Crystal	Case	Method	Si-Sb distance (bond to the leaving group) [Å]	Si-F distance (new bond) [Å]	Angle between the new bond and the bond to the leaving group [degrees]
the first intermediate in the aqueous cleavage of the Si-Sb bond of Si(OH)3-SbH2 (a cluster model of antimony-doped silicon) by F⁻	3 further explicit waters, etchant at 1 mol/L, associative path; at this point: adduct	B3LYP-D4/C-PCM	3.016	1.678	179